According to DFT (r2SCAN), BaSr2LaPd in P4/mmm (remark: metallic, and in good metals electrons carry most of the heat) has a K/G of 1.96, a vl of 3.07 km/s, a transverse sound velocity of 1.69 km/s, a mean sound velocity vm of 1.88 km/s, a Debye temp. of 158 K and a lower limit of lattice thermal conductivity of 0.29 W/mK.
At the r2SCAN+rVV10 level, La6Sb3As2P in C2/m (remark: metallic, and in good metals electrons carry most of the heat) shows a K/G of 1.68, a vl of 4.39 km/s, a transverse sound velocity of 2.53 km/s, a mean sound velocity vm of 2.81 km/s, a Debye temp. of 264 K and a lower limit of lattice thermal conductivity of 0.52 W/mK.
At the DFT (r2SCAN) level, RhPd2Au in R-3m (remark: metallic, and in good metals electrons carry most of the heat) shows a K/G of 2.92, a vl of 4.39 km/s, a transverse sound velocity of 2.13 km/s, a mean sound velocity vm of 2.39 km/s, a Debye temp. of 287 K and a lower limit of lattice thermal conductivity of 0.78 W/mK.
At the DFT (r2SCAN) level, Sc3Co2Zn in P4/mmm (remark: metallic, and in good metals electrons carry most of the heat) shows a K/G of 1.56, a vl of 5.65 km/s, a transverse sound velocity of 3.32 km/s, a mean sound velocity vm of 3.68 km/s, a Debye temp. of 430 K and a lower limit of lattice thermal conductivity of 1.1 W/mK.
According to r2SCAN+rVV10, IrSb3S6 in P21/m has a K/G of 1.75, a vl of 3.46 km/s, a transverse sound velocity of 1.97 km/s, a mean sound velocity vm of 2.19 km/s, a Debye temp. of 231 K and a lower limit of lattice thermal conductivity of 0.52 W/mK.
At the DFT (r2SCAN) level, barringerite (Fe2P) (remark: metallic, and in good metals electrons carry most of the heat) shows a K/G of 1.93, a vl of 7.28 km/s, a transverse sound velocity of 4.03 km/s, a mean sound velocity vm of 4.49 km/s, a Debye temp. of 602 K and a lower limit of lattice thermal conductivity of 1.7 W/mK.
According to DFT (r2SCAN), Y3MnGaS7 in P63 has a K/G of 1.64, a vl of 5.25 km/s, a transverse sound velocity of 3.04 km/s, a mean sound velocity vm of 3.38 km/s, a Debye temp. of 365 K and a lower limit of lattice thermal conductivity of 0.83 W/mK.
At the DFT (r2SCAN) level, tetragonal YOF shows a K/G of 2.39, a vl of 6.42 km/s, a transverse sound velocity of 3.33 km/s, a mean sound velocity vm of 3.73 km/s, a Debye temp. of 468 K and a lower limit of lattice thermal conductivity of 1.3 W/mK.